Formula & Symmetry & Case & Functional & Result \\
\hline
Cs2Cu2TiGeO6 & P2/c & (010) surface & r2SCAN+rVV10 & ionization potential (semilocal DFT) 1.98 eV; E_vac − E_CBM (semilocal DFT) 0.57 eV \\
NaHf2RuBi2 & P4/mmm & - & r2SCAN meta-GGA & density 10.84 g/cc; energy relative to competing phases 123 meV atom⁻¹; energy of cohesion 4.49 eV atom⁻¹; DOS at EF 0.51 per eV per atom \\